Computed values

When orthorhombic Sn$_{4}$SiGe$_{3}$ [Pmm2] is calculated with r2SCAN meta-GGA, the DOS within ~0.2 eV of E$_{F}$ is 0.066 states/eV per atom. When cubic Rb$_{2}$NbCl$_{6}$ [Fm-3m] is calculated with r2SCAN+SOC, the DOS within ~0.2 eV of E$_{F}$ is 1.123 states/eV per atom. When WNbS2Se2 [P-6m2, hexagonal] (fixed WVS2Se2 cell) is calculated with r2SCAN+D3(BJ)+SOC, the DOS within ~0.2 eV of E$_{F}$ is 0.456 states/eV per atom. When Ca2HfZrP4 [P2/m] is calculated with GGA-PBEsol, the DOS within ~0.2 eV of E$_{F}$ is 0.149 states/eV per atom, the Hill shear modulus is 57.25 GPa, the Young's modulus (Voigt–Reuss–Hill average) is 141.0 GPa, the Poisson's ratio ν$_{H}$ in the Hill approximation is 0.232, the longitudinal sound speed in the polycrystalline material is 5.819 km s⁻¹ and the shear sound speed (polycrystalline) is 3.438 km s⁻¹. When W3Cr5 [P4/mmm] is calculated with AM05, the DOS within ~0.2 eV of E$_{F}$ is 0.604 states/eV per atom. When rhombohedral ScGeSbTe$_{4}$ [R3m] (+3% biaxial strain in (0001), no Poisson relaxation) is calculated with DFT-LDA, the DOS within ~0.2 eV of E$_{F}$ is 0.101 states/eV per atom, the E$_{strain}$ is 16.02 meV atom⁻¹ and the mean in-plane stress (negative in compression) is 2.836 GPa. When orthorhombic TiCuGaAl [Pmmm] is calculated with HSE12s, the DOS within ~0.2 eV of E$_{F}$ is 0.316 states/eV per atom and the average electron speed at the Fermi level is 6.139 10⁵ m/s. When orthorhombic CaYZn$_{2}$Ga$_{4}$ [Amm2] (keeping the CaYAu$_{2}$Ga$_{4}$ lattice) is calculated with AM05, the DOS within ~0.2 eV of E$_{F}$ is 0.354 states/eV per atom.